Task: estimate the DFT (r2SCAN) result for the (40-1) surface of Nb2VSe4 (C2/m) (ending in Se over V and Nb and, on the other side, ending in Se over Nb).
Answer: mean surface excess energy per unit area 0.78 J m⁻² and directionally averaged mean tensile surface stress f 0.4 N/m

Q: What does DFT (r2SCAN) give for the (110) surface of MgZr3N (Pm-3m) (ending in 2 Zr over MgZrN and, on the other side, ending in MgZrN over 2 Zr)?
A: The mean surface excess energy per unit area is 2.12 J m⁻² and the directionally averaged mean tensile surface stress f is 1.7 N/m.

Task: estimate the DFT (r2SCAN) result for the Hf2ZrPtAu2Al3(010) surface (Amm2) (outermost layer Au, subsurface Hf and, on the other side, outermost layer Al, subsurface ZrPtAl).
Answer: mean surface excess energy per unit area 2.03 J m⁻² and directionally averaged mean tensile surface stress f 1.5 N/m

Task: estimate the DFT (r2SCAN) result for the Fe2NiPd(001) surface (P4/mmm) (outermost layer NiPd, subsurface 2 Fe and, on the other side, outermost layer 2 Fe, subsurface NiPd).
Answer: mean surface excess energy per unit area 2.24 J m⁻² and directionally averaged mean tensile surface stress f 2.0 N/m

Q: What does DFT (r2SCAN) give for the La2Pd4GaSi3(100) surface (P-4m2) (outermost layer LaPd2Si2, subsurface LaPd2GaSi and, on the other side, outermost layer LaPd2GaSi, subsurface LaPd2Si2)?
A: The mean surface excess energy per unit area is 1.29 J m⁻² and the directionally averaged mean tensile surface stress f is 1.9 N/m.

Task: estimate the r2SCAN+rVV10 result for the HgInAsSe(0001) surface (R3m) (outermost layer As, subsurface In and, on the other side, outermost layer Hg, subsurface Se).
Answer: mean surface excess energy per unit area 0.95 J m⁻² and directionally averaged mean tensile surface stress f 0.4 N/m

Task: estimate the DFT (r2SCAN) result for the spinel CuCr2Se4(110) surface (outermost layer half a layer of Se, subsurface Cr and, on the other side, outermost layer half a layer of Se, subsurface CuCrSe2).
Answer: mean surface excess energy per unit area 0.87 J m⁻² and directionally averaged mean tensile surface stress f -0.1 N/m

Q: What does DFT (r2SCAN) give for the ordered Ge0.1875Si0.8125(1-23) surface (P1) (outermost layer Ge2Si6, subsurface GeSi7 and, on the other side, outermost layer GeSi7, subsurface Ge2Si6)?
A: The mean surface excess energy per unit area is 1.57 J m⁻² and the directionally averaged mean tensile surface stress f is 0.4 N/m.